DFT results

Task: estimate the r2SCAN+rVV10 with HSE06 band edges result for I-42d ZnSnAs2(110) on C2/m BiSe2(100).
Answer: valence offset (film less substrate) 0.166 eV and conduction offset (film less substrate) -0.135 eV